Simulation summary

Q: What does DD-RSH-CAM give for interstitial Ta (Ta_{i}) in MgSe4Zn3 (#215) (ordered alloy) (remark: this charge state isn't settled)?
A: The d_min(Ta–Se), q = +5 is 2.40 angstrom, the d_min(Ta–Se), q = +3 is 2.67 angstrom, the d_min(Ta–Se), q = +2 is 2.75 angstrom, the d_min(Ta–Zn), q = +1 is 2.55 angstrom and the d_min(Ta–Se), q = -1 is 2.57 angstrom.

Q: What does DD-RSH-CAM give for interstitial Ta (Ta_{i}) in orthorhombic Sb2Se3 (#62) (remark: the guest may have taken a host atom's site; this charge state isn't settled)?
A: The d_min(Ta–Se), q = +2 is 2.42 angstrom.